Computed values

When Gd3Cu4Ge4 (Immm) is calculated with DFT-r2SCAN, the electronic density of states at the Fermi level N(EF) is 0.21 per eV per atom.
We ran DFT-r2SCAN on MgPt2Zn2Ga2 (R-3m) and found that its electronic density of states at the Fermi level N(EF) is 0.21 per eV per atom.
When Y2TiNi3Ge4 (P-4m2) is calculated with DFT-r2SCAN, the electronic density of states at the Fermi level N(EF) is 0.43 per eV per atom.
When Ta6VW (I4/mmm) is calculated with DFT-r2SCAN, the electronic density of states at the Fermi level N(EF) is 0.89 per eV per atom.
When CaMnFeP2 (I-4m2) is calculated with DFT-r2SCAN, the electronic density of states at the Fermi level N(EF) is 0.28 per eV per atom.
When Hf4C2BiTe (P-6m2) is calculated with DFT-r2SCAN, the electronic density of states at the Fermi level N(EF) is 0.31 per eV per atom.
We ran DFT-r2SCAN on BaAg2Au (R3m) and found that its electronic density of states at the Fermi level N(EF) is 0.28 per eV per atom.
When SrLaZn10 (Pmmm) is calculated with DFT-r2SCAN, the electronic density of states at the Fermi level N(EF) is 0.34 per eV per atom.
We ran DFT-r2SCAN on YMg2Ga6 (P6/mmm) and found that its electronic density of states at the Fermi level N(EF) is 0.33 per eV per atom.
When Zn2GaF8 (P-1) is calculated with r2SCAN+rVV10, the electronic density of states at the Fermi level N(EF) is 0.41 per eV per atom.
We ran DFT-r2SCAN on CoNi7Si8 (P-1) and found that its electronic density of states at the Fermi level N(EF) is 0.24 per eV per atom.
We ran DFT-r2SCAN on Sc3MgN (Cm) and found that its electronic density of states at the Fermi level N(EF) is 0.72 per eV per atom.
When SmRuSi (P4/nmm) is calculated with DFT-r2SCAN, the electronic density of states at the Fermi level N(EF) is 0.72 per eV per atom.
We ran DFT-r2SCAN on SrAg2InGe (Imm2) and found that its electronic density of states at the Fermi level N(EF) is 0.38 per eV per atom.
We ran DFT-r2SCAN on Hf2Ta2Ir (I4/mmm) and found that its electronic density of states at the Fermi level N(EF) is 0.91 per eV per atom.
We ran DFT-r2SCAN on YMgB (Cmcm) and found that its electronic density of states at the Fermi level N(EF) is 0.51 per eV per atom.
We ran DFT-r2SCAN on CrNiIr6 (P4/mmm) and found that its electronic density of states at the Fermi level N(EF) is 0.80 per eV per atom.
When LaRh3Cu2 (P6/mmm) is calculated with DFT-r2SCAN, the electronic density of states at the Fermi level N(EF) is 0.72 per eV per atom.
When SrPd2SnSb (P4/nmm) is calculated with DFT-r2SCAN, the electronic density of states at the Fermi level N(EF) is 0.46 per eV per atom.
When ScRu2Al10 (Cmcm) is calculated with DFT-r2SCAN, the electronic density of states at the Fermi level N(EF) is 0.29 per eV per atom.
When La2MgAl (Fm-3m) is calculated with DFT-r2SCAN, the electronic density of states at the Fermi level N(EF) is 0.74 per eV per atom.
We ran DFT-r2SCAN on FeCoGe4 (Cmmm) and found that its electronic density of states at the Fermi level N(EF) is 0.20 per eV per atom.
When Ti2ZnGa (Fm-3m) is calculated with DFT-r2SCAN, the electronic density of states at the Fermi level N(EF) is 0.60 per eV per atom.
When Ti5Cu2Ga5 (C2/m) is calculated with DFT-r2SCAN, the electronic density of states at the Fermi level N(EF) is 0.52 per eV per atom.
When Sr2MgGa3Sn4 (P-4m2) is calculated with DFT-r2SCAN, the electronic density of states at the Fermi level N(EF) is 0.29 per eV per atom.
When MnRhTiS4 (Cm) is calculated with DFT-r2SCAN, the electronic density of states at the Fermi level N(EF) is 0.27 per eV per atom.
We ran DFT-r2SCAN on TiCu2P2 (P6_3/mmc) and found that its electronic density of states at the Fermi level N(EF) is 0.38 per eV per atom.
When MgZr3Mn2 (P4/mmm) is calculated with DFT-r2SCAN, the electronic density of states at the Fermi level N(EF) is 0.72 per eV per atom.
When HfZr2Ni2Pt2As4 (Pm) is calculated with DFT-r2SCAN, the electronic density of states at the Fermi level N(EF) is 0.26 per eV per atom.
We ran DFT-r2SCAN on CaSc2Ga6 (Immm) and found that its electronic density of states at the Fermi level N(EF) is 0.23 per eV per atom.
We ran DFT-r2SCAN on BaPdZrS3 (P2_1/m) and found that its electronic density of states at the Fermi level N(EF) is 0.037 per eV per atom.
We ran DFT-r2SCAN on MgAu2In (Pmmn) and found that its electronic density of states at the Fermi level N(EF) is 0.27 per eV per atom.